First-principles data

We ran r2SCAN+rVV10 with HSE06 band edges on P42/nmc HgI2(001) on P63/mmc WSe2(0001) and found that its valence band offset Ev(HgI2) − Ev(WSe2) is -1.10 eV and its conduction band offset Ec(HgI2) − Ec(WSe2) is -0.749 eV. When a film of CrGeTe3(0001) on ZrSe2(0001) is calculated with r2SCAN+rVV10 with HSE06 band edges, the valence band offset Ev(CrGeTe3) − Ev(ZrSe2) is 0.318 eV and the conduction band offset Ec(CrGeTe3) − Ec(ZrSe2) is 0.132 eV.